formula  symmetry  theory  plasma frequency ωp [eV]  vF,rms [×10⁵ m/s]  ρ0λ product [×10⁻¹⁶ Ω m²]  plasma frequency along the direction where it is lowest [eV]  ħω_p (max) [eV]  ρ0λ along the best axis [×10⁻¹⁶ Ω m²]
orthorhombic SrAu₁₀In  Pmmm, no. 47  r²SCAN  4.68  7.26  17.8  4.02  5.56  14.4
SrAg6Sn6  Immm  r²SCAN  4.74  7.70  18.0  4.20  5.10  15.6